According to DFT-LDA, a 6-layer stack of WS2 in AbA BcB AbA BcB AbA BcB stacking (sites lettered from the bottom, anions in capitals) (remark: not checked against measurements) has a cell parameter a (kept at the isolated-layer value) of 3.131 angstrom, a potential step (top vacuum minus bottom vacuum) of -81.1 mV and an out-of-plane dipole moment per unit area P_2D (positive upward) of -0.718 pC/m. At the DFT-LDA level, a 4-monolayer MoS2 film with an AbA BaB AcA CaC layer arrangement (atomic planes listed from the bottom, A/B/C for anions and a/b/c for cations) (remark: not checked against measurements) shows a cell parameter a (kept at the isolated-layer value) of 3.120 angstrom, a potential step (top vacuum minus bottom vacuum) of -82.9 mV and an out-of-plane dipole moment per unit area P_2D (positive upward) of -0.734 pC/m.